Calculated properties

[r²SCAN+U+rVV10] Be2Co(BO3)2 (space group R-3, no. 148) (remark: the magnetic order is undecided): net magnetization = 0.27 μ_B/atom
[r²SCAN] V2AuGe (space group I-4m2): atomic volume = 15.4 Å^3/atom